Calculated properties

| compound | symmetry | theory | remark | result |
|---|---|---|---|---|
| monoclinic CuAuTe | C2/m, no. 12 | r²SCAN+rVV10 | - | ε″ (interband, 3 eV) 14; ε″ (interband, 5 eV) 8.5 |
| tetragonal K2NaTaTe4 | I-42m, no. 121 | r²SCAN+rVV10 | - | K 3p orbital occupancy per atom 6.0; centroid of the occupied K 3p PDOS (E_VBM = 0) -13.95 eV; Ta 5d orbital occupancy per atom 3.7; centroid of the occupied Ta 5d PDOS (E_VBM = 0) -2.10 eV; Te 5s orbital occupancy per atom 1.8; centroid of the occupied Te 5s PDOS (E_VBM = 0) -10.18 eV |
| monoclinic Na2PbMnBr8 | P2/m, no. 10 | r²SCAN+U+rVV10 | - | density of states at the Fermi level with spin-orbit coupling 0.35 per eV per atom |
| rhombohedral BaYbAsBr | R3m, no. 160 | r²SCAN+rVV10 | - | product of resistivity and electron mean free path along the least favourable axis 145 ×10⁻¹⁶ Ω m²; degree of spin polarization of the current 21 % |
| tetragonal YAg8Al4 | I4/mmm, no. 139 | r2SCAN | - | colour parameter L* 80; CIELAB a* 6; yellowness (b*) 3; C*_ab 7 |
| hexagonal V3C2P | P6_3/mmc, no. 194 | r2SCAN | - | unscreened Drude plasma energy 4.43 eV; unscreened plasma energy (minimum over polarisation directions) 4.33 eV; lowest plasmon frequency 23.69 eV; −Re(ε)/Im(ε) at a wavelength of 633 nm 0.26; solar absorptance α_s (opaque) 42 %; daylight transmission at 10 nm thickness 27 % |
| monoclinic MnPd4Sb | C2/m, no. 12 | r2SCAN | - | Mn 3d orbital occupancy per atom 5.4; centre of gravity of the occupied Mn 3d states with respect to the Fermi energy -3.22 eV; Pd 4d orbital occupancy per atom 9.4; centre of gravity of the occupied Pd 4d states with respect to the Fermi energy -2.92 eV; Sb 5s orbital occupancy per atom 1.6; centre of gravity of the occupied Sb 5s states with respect to the Fermi energy -10.19 eV |
| orthorhombic KCuZnS2 | Cmme, no. 67 | HSE06 | - | calculated VBM–CBM gap 3.33 eV |
| monoclinic Pd2PtGa8 | C2/m, no. 12 | r2SCAN | - | DOS at E_F 0.22 per eV per atom |
| monoclinic C10H12ClNO3 | P2_1, no. 4 | r²SCAN+rVV10 | - | avg. Bader vol. (C) 8.5 Å3; avg. Bader vol. (H) 5.7 Å3; avg. Bader vol. (O) 15.4 Å3; avg. Bader vol. (N) 13.5 Å3; avg. Bader vol. (Cl) 29.8 Å3 |
| CaMgPt | P-62m | r2SCAN | - | Pt 5d orbital occupancy per atom 9.6; centre of gravity of the occupied Pt 5d states with respect to the Fermi energy -3.10 eV |
| orthorhombic LaWN3 | Ama2, no. 40 | r2SCAN | - | first-neighbor distance r(W–N) 1.81 Å; first-neighbor distance r(La–N) 2.45 Å |
| orthorhombic Mg2PSe | Cmmm, no. 65 | r2SCAN | - | Pugh's ratio B/G 1.85; longitudinal sound velocity v_L 5.72 km/s; transverse acoustic velocity 3.21 km/s; average elastic wave velocity v_m 3.57 km/s; θ_D 384 K; minimal lattice thermal conductivity (k_min) 0.88 W m-1 K-1 |
| monoclinic Y2HfZrN4 | P2/m, no. 10 | r2SCAN | - | modulus of elasticity in shear 160 GPa; Young's modulus 386 GPa; ν 0.21; density 8.03 g/cm3; bulk modulus 220 GPa; universal anisotropy 0.05 |
| tetragonal MgWRh2 | P4/mmm, no. 123 | r2SCAN | metallic, and in good metals electrons carry most of the heat | Pugh's ratio B/G 1.79; longitudinal sound velocity v_L 5.19 km/s; transverse acoustic velocity 2.94 km/s; average elastic wave velocity v_m 3.27 km/s; θ_D 397 K; minimal lattice thermal conductivity (k_min) 1.0 W m-1 K-1 |
| rhombohedral Th2GeSe | R-3m, no. 166 | r²SCAN+rVV10 | - | ε″ (interband, 0.5 eV) 27; ε″ (interband, 0.75 eV) 11; ε″ (interband, 1 eV) 5.5; ε″ (interband, 1.25 eV) 3.4; ε″ (interband, 1.5 eV) 3.7; ε″ (interband, 2 eV) 7.7 |
| cubic Rb2NaLuI6 | Fm-3m, no. 225 | r²SCAN+rVV10 shifted to the HSE06 gap | - | direct absorption edge (α = 10 μm⁻¹) 4.80 eV; α_direct at λ = 589 nm 0.00 per μm; ideal solar conversion efficiency of a 0.5 micron thick PV cell without phonon-assisted absorption 0.0 % |
| NaBi3O4Cl2 | Amm2 | r2SCAN | - | first-neighbor distance r(Bi–O) 2.22 Å; first-neighbor distance r(Na–O) 2.37 Å; first-neighbor distance r(Na–Cl) 3.25 Å |
| monoclinic La4GaPS2 | P2/m, no. 10 | r²SCAN+rVV10 | metallic, and in good metals electrons carry most of the heat | Pugh's ratio B/G 1.82; longitudinal sound velocity v_L 4.74 km/s; transverse acoustic velocity 2.67 km/s; average elastic wave velocity v_m 2.97 km/s; θ_D 293 K; minimal lattice thermal conductivity (k_min) 0.62 W m-1 K-1 |
| CaCoAs2O7 | P21/c | HSE06 | - | calculated minimum direct band gap 4.04 eV |
| orthorhombic Na3ScSi2O7 | Pnma, no. 62 | r2SCAN | - | energy offset between the first and second valence bands 0.00 eV |
| hexagonal CeZnSn | P6_3/mmc, no. 194 | r2SCAN | - | first-neighbor distance r(Zn–Sn) 2.72 Å; first-neighbor distance r(Ce–Zn) 3.06 Å; first-neighbor distance r(Ce–Sn) 3.30 Å |
| monoclinic NaHgAlCl4 | P2_1/m, no. 11 | r²SCAN+rVV10 | - | first-neighbor distance r(Al–Cl) 2.12 Å; first-neighbor distance r(Na–Cl) 2.80 Å; first-neighbor distance r(Hg–Cl) 3.62 Å |
| sinhalite (MgAlBO4) | - | HSE06 | - | calculated minimum direct band gap 8.38 eV; calculated fundamental gap including spin–orbit effects 8.26 eV |